r²SCAN gives In3SnPSe3 [P3m1] a calculated Kane energy parameter of the lowest vertical band-to-band transition of 3.03 eV.
r2SCAN+rVV10 predicts that Cs2S2 [Immm] has a calculated Kane energy parameter of the lowest vertical band-to-band transition of 0.06 eV.
r²SCAN predicts that BaBC3N3 [R-3c] (gap: HSE06, wavelength: 589, thickness: 500) has a calculated Kane energy parameter of the lowest vertical band-to-band transition of 0.56 eV.
r²SCAN predicts that Ba2FeH6 [Fm-3m] has a calculated Kane energy parameter of the lowest vertical band-to-band transition of 0.00 eV and a calculated offset of the absorption edge above E_g of 0.26 eV.
r²SCAN predicts that SrCa2Mg6N6 [P-31m] has a calculated Kane energy parameter of the lowest vertical band-to-band transition of 3.83 eV.
r²SCAN predicts that Sr2NbN3 [Cmc21] has a calculated Kane energy parameter of the lowest vertical band-to-band transition of 0.05 eV.
r²SCAN gives Rb2CdO2 [Pbcn] a calculated Kane energy parameter of the lowest vertical band-to-band transition of 0.62 eV.
r2SCAN+rVV10 gives Na2AgAs [Cmcm] (gap: HSE06, wavelength: 589, thickness: 500) a calculated Kane energy parameter of the lowest vertical band-to-band transition of 0.91 eV.
r²SCAN predicts that delafossite CuScO2 [R-3m] has a calculated Kane energy parameter of the lowest vertical band-to-band transition of 1.90 eV.
r2SCAN+rVV10 predicts that Li2ThCl6 [P-31m] (gap: HSE06, wavelength: 589, thickness: 500) has a calculated Kane energy parameter of the lowest vertical band-to-band transition of 0.02 eV.
r2SCAN+rVV10 predicts that AgCaTeF [P4/nmm] has a calculated Kane energy parameter of the lowest vertical band-to-band transition of 3.51 eV.